Computed values

[r2SCAN+rVV10] delta-GaSe, orbitals: Ga Se: proportion of gallium p states at the bottom of the conduction band of a free-standing single layer = 21 %, proportion of selenium s states at the bottom of the conduction band of a free-standing single layer = 22 %, proportion of selenium p states at the bottom of the conduction band of a free-standing single layer = 23 %